Formula & Space group & Functional & Result \\
\hline
trigonal RbTlOsF6 (rubidium thallium osmium fluoride) & P312, No. 149 & r2SCAN meta-GGA & formation energy -2.2 eV per atom \\
hexagonal ErGdH2I4 & P-6m2, No. 187 & r2SCAN+rVV10 & volume 26 Å³ per atom \\
tetragonal intermetallic HoNi9In2 & P4/mbm, No. 127 & r2SCAN meta-GGA & electrons per atom (filled shells, In 5p) 2.5; band centre from the Fermi level (filled shells, In 5p) -4.02 eV \\
orthorhombic intermetallic MnAu3 & Pmmn, No. 59 & r2SCAN meta-GGA & states at Fermi level with spin-orbit coupling 0.37 per eV per atom \\
SrFe12B6 & R-3m & r2SCAN meta-GGA & field gradient Vzz (Sr) -1.88 ×10²¹ V/m²; field gradient's asymmetry (Sr) 0.00; quadrupole coupling size (Sr) 13.9 MHz; highest NQR line (Sr) 2.31 MHz; field gradient Vzz (B) 0.87 ×10²¹ V/m²; field gradient's asymmetry (B) 0.46 \\
triclinic C12H10N2O3 & P-1, No. 2 & HSE06 hybrid DFT & computed band gap 3.0 eV \\
monoclinic HgCs2OH & P21/m, No. 11 & r2SCAN+rVV10 & volume 32 Å³ per atom \\
monoclinic intermetallic Ti4Ni3Cu & P2, No. 3 & r2SCAN meta-GGA & volume 14 Å³ per atom \\